DFT results

[r2SCAN on PBEsol geometries] RhSi (space group P213), randomly placed Si atoms on Rh sites, 6.2 per 100 lattice sites, or 12% of the Rh sites (remark: the lattice partly rebuilt itself on relaxing; a cell changed shape, which a film might not allow; not fully relaxed): rough share of the projected density of states at the Fermi level (on Si) = 20 %, rough share of the projected density of states at the Fermi level (on Rh) = 80 %
[r2SCAN on PBEsol geometries] W2N (space group I41/amd), randomly distributed N vacancies, c = 12.0/100 per lattice site, or 36% relative to N sites only: rough share of the projected density of states at the Fermi level (on W) = 97 %, rough share of the projected density of states at the Fermi level (on N) = 3 %
[r2SCAN on PBEsol geometries] IrAl (space group Pm-3m), randomly placed F atoms on Ir sites, 2.8 per 100 lattice sites, or 6% of the Ir sites (remark: many defects may have changed form on relaxing): rough share of the projected density of states at the Fermi level (on Ir) = 94 %, rough share of the projected density of states at the Fermi level (on Al) = 4 %, rough share of the projected density of states at the Fermi level (on F) = 2 %
[r2SCAN on PBEsol geometries] Ti (space group P63/mmc), randomly placed Al atoms on Ti sites, 12.0 per 100 lattice sites: rough share of the projected density of states at the Fermi level (on Ti) = 100 %, rough share of the projected density of states at the Fermi level (on Al) = 0.0 %
[r2SCAN on PBEsol geometries] a-OsAl, quenched from the melt (remark: a learned potential made the glass): rough share of the projected density of states at the Fermi level (on Os) = 96 %, rough share of the projected density of states at the Fermi level (on Al) = 4 %
[r2SCAN on PBEsol geometries] Al3Zr (space group I4/mmm), randomly distributed Al vacancies, Strukturbericht D023, 5.8 defects/100 lattice sites = 8% of Al sites: rough share of the projected density of states at the Fermi level (on Zr) = 77 %, rough share of the projected density of states at the Fermi level (on Al) = 23 %
[r2SCAN on PBEsol geometries] Ta2N (space group P-3m1), randomly distributed substitutional Si on Ta sites, c = 12.1/100 per lattice site, or 18% relative to Ta sites only (remark: the lattice partly rebuilt itself on relaxing; a cell changed shape, which a film might not allow): rough share of the projected density of states at the Fermi level (on Ta) = 88 %, rough share of the projected density of states at the Fermi level (on N) = 8 %, rough share of the projected density of states at the Fermi level (on Si) = 4 %
[r2SCAN on PBEsol geometries] Mo3Si (space group Pm-3n), randomly distributed Mo vacancies, c = 12.0/100 per lattice site, or 16% relative to Mo sites only: rough share of the projected density of states at the Fermi level (on Si) = 3 %, rough share of the projected density of states at the Fermi level (on Mo) = 97 %
[r2SCAN on PBEsol geometries] TiSi2 (space group Fddd), randomly distributed Si vacancies, c = 2.9/100 per lattice site, or 4% relative to Si sites only: rough share of the projected density of states at the Fermi level (on Ti) = 83 %, rough share of the projected density of states at the Fermi level (on Si) = 17 %
[r2SCAN on PBEsol geometries] Mo (space group Im-3m), randomly placed interstitial H atoms, 3.0 per 100 lattice sites: rough share of the projected density of states at the Fermi level (on Mo) = 100 %, rough share of the projected density of states at the Fermi level (on H) = 0.0 %
[r2SCAN on PBEsol geometries] Ir (space group Fm-3m), randomly placed Al atoms on Ir sites, 12.0 per 100 lattice sites: rough share of the projected density of states at the Fermi level (on Ir) = 100 %, rough share of the projected density of states at the Fermi level (on Al) = 0.0 %
[r2SCAN on PBEsol geometries] Al3Ir (space group P63/mmc), randomly placed Al atoms on Ir sites, 6.2 per 100 lattice sites, or 25% of the Ir sites (remark: the perfect host distorts too; the lattice partly rebuilt itself on relaxing; a cell changed shape, which a film might not allow): rough share of the projected density of states at the Fermi level (on Al) = 46 %, rough share of the projected density of states at the Fermi level (on Ir) = 54 %
[r2SCAN on PBEsol geometries] WSi2 (space group I4/mmm), randomly placed C atoms on Si sites, 5.8 per 100 lattice sites, or 9% of the Si sites (remark: many defects may have changed form on relaxing; some light atoms bonded to each other): rough share of the projected density of states at the Fermi level (on W) = 81 %, rough share of the projected density of states at the Fermi level (on Si) = 15 %, rough share of the projected density of states at the Fermi level (on C) = 4 %
[r2SCAN on PBEsol geometries] TaC (space group Fm-3m), randomly distributed substitutional Ru on Ta sites, c = 12.0/100 per lattice site, or 24% relative to Ta sites only: rough share of the projected density of states at the Fermi level (on Ta) = 55 %, rough share of the projected density of states at the Fermi level (on C) = 15 %, rough share of the projected density of states at the Fermi level (on Ru) = 30 %
[r2SCAN on PBEsol geometries] Mo2N (space group I41/amd), randomly placed H atoms on N sites, 6.2 per 100 lattice sites, or 19% of the N sites (remark: the perfect host distorts too; even the perfect host changes shape in PBEsol, so it may not keep this structure): rough share of the projected density of states at the Fermi level (on Mo) = 96 %, rough share of the projected density of states at the Fermi level (on N) = 4 %, rough share of the projected density of states at the Fermi level (on H) = 0.0 %
[r2SCAN on PBEsol geometries] TiC (space group Fm-3m), randomly distributed C vacancies, c = 5.8/100 per lattice site, or 12% relative to C sites only: rough share of the projected density of states at the Fermi level (on Ti) = 88 %, rough share of the projected density of states at the Fermi level (on C) = 12 %